DFT results

optB88-vdW run on SnMgO2, freestanding sheet, uniaxial ε = +3% along the shortest lattice translation (remark: doubtful) finished: electron affinity = 1.7 eV
PBE run on PbO, freestanding sheet finished: electron affinity = 1.7 eV
PBEsol run on ZnGeCl6, freestanding sheet, at the lattice parameters of CdGeCl6 finished: electron affinity = 5.2 eV
r2SCAN run on ZnSc2Se4, freestanding sheet finished: electron affinity = 4.2 eV
PBE run on Pb4S2SeTe, sheet (remark: doubtful) finished: electron affinity = 3.0 eV
LDA+SOC run on As2Te3, freestanding sheet, under an in-plane biaxial strain of -0.8% finished: electron affinity = 4.3 eV
LDA run on HfZrSnSe6, freestanding sheet finished: electron affinity = 5.6 eV
vdW-DF-C09 run on In2SbF, freestanding sheet (remark: doubtful) finished: electron affinity = 3.2 eV
PBE+U run on HfTiAs2Br2, freestanding sheet, under an in-plane biaxial strain of +2% (remark: doubtful) finished: electron affinity = 3.7 eV
PBE run on GeBiSbS4, freestanding sheet (remark: doubtful) finished: electron affinity = 5.0 eV
HSE06@PBE run on BiSbS3, freestanding sheet finished: electron affinity = 4.9 eV
HSE06 run on SnGeBi4Te8, freestanding sheet, uniaxial ε = +1% along the shortest lattice translation finished: electron affinity = 4.2 eV